Formula & Symmetry & Method & Remark & Mixing enthalpy with respect to Imma NbVAl and Imma NbWAl [meV per atom] \\
\hline
monoclinic intermetallic Nb$_2$VWAl$_2$ & No. 12 & SCAN & doubtful: it includes the strain energy of another functional's geometry & -13.28 \\